{"compound": "AgPuBr6", "space_group": "C2/m", "method": "r²SCAN+rVV10", "electron mass (at 2° from [101]) [m_e]": 3.2}
{"compound": "C₉H₇FeO₄", "space_group": "P-1", "method": "r²SCAN+rVV10", "electron mass (at 15° from [10−1]) [m_e]": 5.5, "electron mass (at 25° from the normal to the ac plane) [m_e]": 10}